DFT results

Within DFT-PBEsol, the band of the O-H stretch of hydrogen-bonded OH bonded to Hf and Si (one mode per cell) at the reacting site before the step O-HfBr3* + NH3 → O-HfBr2(NH2)* + HBr (earlier: HfBr4 binds at O-H and loses Br as HBr) on α-cristobalite SiO2(101) with 4.9 single silanols per nm² (1.6 nm² cell) (remark: not checked against measurements; rough, from few k-points) is found to have an infrared intensity (per cell, summed over both in-plane directions) of 950 km/mol.